Computed values

According to r2SCAN+rVV10, cubic CsCuCl₃ [#221] has a crystallographic density D_x of 4.30 g/cm^3, a cohesive energy per atom of 3.21 eV atom⁻¹ and a density of states at the Fermi energy of 0.317 per eV per atom. According to r2SCAN, Cs3PdH5 [P4/mbm] has an E_f of -0.3 eV atom⁻¹. At the G0W0 with the Bethe-Salpeter equation (from r2SCAN) level, orthorhombic NaBeN [#62] shows a lowest direct exciton energy (G0W0+BSE) of 3.38 eV and a calculated exciton binding energy included in the optical gap of 0.40 eV. According to PBE, monoclinic Si(SeO₃)₂ [#14] has an E_f of -1.3 eV atom⁻¹. According to r2SCAN, monoclinic Y₂Co₁₅Ni₂ [#12] has a net magnetization of 1.4 Bohr magnetons per atom. According to r2SCAN, orthorhombic V₂Co₁₀PdPt₃ [#25] has an E_f of -0.2 eV atom⁻¹. At the r2SCAN+rVV10 level, tetragonal Be₃P₂ [#142] shows a net magnetization of 0.0 Bohr magnetons per atom. At the HSE06 level, cubic CsRb₂Bi [#225] shows a calculated VBM–CBM gap of 0.9 eV. At the r2SCAN level, orthorhombic EuAu₆Si₃ [#65] shows a largest atomic magnetic moment of 6.76 μ_B, a saturation magnetization of 0.00 T, an absolute value of the spin polarization at E_F of 0.0 % and an energy by which FM order is favored over the best competing order of -5 meV per magnetic atom. According to r2SCAN, tetragonal BaZn₄SiAs₂ [#123] has a shear modulus of 28 GPa and a Young's modulus of 73 GPa. At the HSE06 level, monoclinic Tl₃YBr₆ [#14] shows a calculated E_g (direct) of 4.20 eV. According to r2SCAN, KMn(SeO4)2 [P-1] has a largest atomic magnetic moment of 3.27 μ_B, a saturation magnetization of 0.00 T and an energy by which FM order is favored over the best competing order of -2 meV per magnetic atom.